Computed values

crystal; system; theory; remark; result
bare m-ZrO2(-111) surface; "C atom (bonded to 2 F and 2 C; one of 4 alike) of intact adsorbed octafluorocyclobutane, adsorbed at an areal density of 0.75/nm²"; r²SCAN ΔSCF on r²SCAN+rVV10 geometries; not checked against measurements; "core-level C 1s binding-energy shift (relative to C bonded to 2 F and 2 C in gaseous C4F8) -0.40 eV; initial-state part of the C 1s shift (relative to C bonded to 2 F and 2 C in gaseous C4F8) 0.53 eV; final-state (screening) part of the C 1s shift (relative to C bonded to 2 F and 2 C in gaseous C4F8) -0.93 eV"
clean Co(0001); "C atom (bonded to H and 2 C, and to Co of the surface; one of 3 alike) of intact adsorbed benzotriazole, adsorbed at an areal density of 1.19/nm²"; PBEsol ΔSCF on r²SCAN+rVV10 geometries; not checked against measurements; core-level C 1s binding-energy shift (relative to C bonded to H and 2 C in gaseous benzotriazole, a mean over 3 such atoms, after adding the adsorbate-free surface's work function) -0.87 eV
second intermediate in the aqueous cleavage of the B-O bond of B(OH)2-OSi(OH)3 (a cluster model of borosilicate glass) by HF2⁻; "6 further explicit waters, etchant at 1 mol/L, associative path; at this point: adduct"; B3LYP-D4/C-PCM; -; "B–O(leaving group) distance 1.620 Å; new B–F bond length 1.417 Å; angle subtended at the central atom by the added group and the leaving group 103 °"
amorphous Ga-Zn-O with Ga:Zn = 5:1; "Ga atom (bonded to 4 O and 1 H; to 4 O without the defect; 1.75 Å from the defect) at interstitial H (charge -1; as H on metal; nearest metals Zn at 1.6 Å, Ga at 1.7 Å, Ga at 3.0 Å, Ga at 3.1 Å and Ga at 3.6 Å)"; r2SCAN meta-GGA; "such values missed their lab check; a learned potential made the glass; usually not the lowest form at this charge"; "C_Q(⁷¹Ga) -23.1 MHz; EFG asymmetry parameter η 0.26"